* Ga₃AgSr₂Ge₄ (space group No. 115), Vac_Ga⁰ (5-fold site), 30 atoms/cell: DFT-PBEsol density of states within about 0.4 eV of the Fermi level 0.354 states/eV per atom